We ran rVV10 on the hafnium telluride Hf$_3$Te$_2$ [I4/mmm, tetragonal] (under uniaxial strain of +4.5% in the [100] direction, other dimensions fixed) and found that its lowest optical phonon frequency at Γ (imaginary shown as negative) is 53.28 cm-1.
We ran PBEsol on the Nb-Ru-Mo compound Nb$_3$Ru$_4$Mo [P4/mmm, tetragonal] and found that its lowest optical phonon frequency at Γ (imaginary shown as negative) is 68.92 cm-1.
When antiperovskite Sr3SnO [Pm-3m] (+1.6% uniaxial strain along [001]) is calculated with r2SCAN, the lowest optical phonon frequency at Γ (imaginary shown as negative) is 81.90 cm-1.
We ran LDA on the Ti-Rh-In compound TiRh$_2$In [Fm-3m, cubic] and found that its lowest optical phonon frequency at Γ (imaginary shown as negative) is 146.3 cm-1.